According to r2SCAN on a learned potential's paths, Ba migration by the vacancy mechanism in cubic BaSnO3 (Pm-3m) (charge: 2, path: the easiest) has a migration barrier of 4.74 eV. According to HSE06 on a learned potential's paths, V_Sr migration in orthorhombic distrontium stannate (Sr₂SnO₄) (Cmce, #64) (ion charge: 2, path: the easiest) has a migration barrier of 1.07 eV.